Calculated properties

* 3C-SiC, biaxially strained by +1% in the (111) plane, cell otherwise fixed: LDA calculated band gap 1.25 eV [observed: unstrained SiC (3C, zincblende, F-43m): band gap 2.4 eV (298 K)]
* In2GaPAs2 [P-4m2]: GGA-PBEsol (remark: doubtful: the gap is so narrow that the bands may be crossed or inverted) calculated band gap 0.04 eV